First-principles data

rhombohedral BiGaSeTe2 (R-3m, No. 166) by LDA (remark: doubtful: it includes the strain energy of another functional's geometry) => formation enthalpy -0.21 eV/atom
CaPt3Ga4 (P4/mmm) by HSE06 => formation enthalpy -0.82 eV/atom
YHfNO2 (I212121) by PBEsol => formation enthalpy -2.96 eV/atom
cubic LiScAgAl (F-43m, No. 216) by MACE-MPA-0 (machine-learned potential) => formation enthalpy -0.30 eV/atom
Mg2ZnO3 (P21/m) by PBEsol => formation enthalpy -2.30 eV/atom
trigonal HfMoGaC (P-3m1, No. 164) by HSE06 (remark: doubtful: it includes the strain energy of another functional's geometry) => formation enthalpy -0.50 eV/atom
In3AlSb3As (Pmm2) by r2SCAN => formation enthalpy -0.27 eV/atom
MgLaYAl (F-43m) by LDA => formation enthalpy -0.27 eV/atom
rhombohedral CuNiGe4 (R-3m, No. 166) by SevenNet-l3i5 (machine-learned potential) => formation enthalpy -0.02 eV/atom
orthorhombic TiV2C2 (Immm, No. 71) by optB86b-vdW => formation enthalpy -0.69 eV/atom
LaScOs (P4/nmm) by MS-B86bl => formation enthalpy -0.17 eV/atom
NaAgGa2O4 (R-3m), 1 + 1 superlattice by HSE06 (remark: doubtful: it includes the strain energy of another functional's geometry) => formation enthalpy -1.46 eV/atom